Simulation summary

## bare W(110) versus amorphous Si3N4 with 4.3 NH2 and 4.3 NH per nm², initial uptake of MoOF4 after the inhibitor bis(dimethylamino)dimethylsilane (100 Pa; a layer with a one-molecule gap in each cell wherever it stays), precursor at 10 Pa
transition-state theory on r2SCAN+rVV10 (no better than guessing on published processes) results
remark: this method missed its lab check on sticking probabilities; first steps on ideal surfaces, not a film's selectivity; one patch of a glass that a learned potential made; the slab has a lower form; this approach missed its lab check on selectivity; uptake on W(110) may be too high
lg of the substrate-to-substrate uptake rate ratio, W(110) divided by Si3N4, T = 250 °C: 0.0
lg of the substrate-to-substrate uptake rate ratio, W(110) divided by Si3N4, T = 400 °C: 0.0